DFT results

Calculations on Mg2ZrTiO6 [I4mm] with DFT (PBEsol) (remark: without LO-TO splitting) yield a top zone-centre optical mode of 835 cm⁻¹.
With MACE-MPA-0 (machine-learned potential), we obtain for ordered Ta0.5Nb0.5P [Pmm2] (remark: without LO-TO splitting) a top zone-centre optical mode of 252 cm⁻¹.
With LAK, we obtain for rock-salt TiN [Fm-3m] (remark: without LO-TO splitting) a top zone-centre optical mode of 531 cm⁻¹.
Calculations on Pt4GeSi [P-6m2] with MACE-MPA-0 (machine-learned potential) (remark: without LO-TO splitting) yield a top zone-centre optical mode of 252 cm⁻¹.